Simulation summary

| Compound | Space group | Method | Result |
|---|---|---|---|
| ScZrF6 | Fm-3m | DFT (r2SCAN) | lattice parameter a 8.247 Å; density 2.962 g cm⁻³; mean nearest-neighbour distance 2.054 Å |
| ScY2P | R-3m, No. 166 | DFT (PBEsol) | θD^el 277.2 K |
| Ru2PtNi | P4mm, No. 99 | SCAN | average volume per atom 12.9 Å³ per atom |
| HgZn3S2Se2 | Cmm2, No. 35 | DFT (PBEsol) | formation energy per atom -0.59 eV/atom |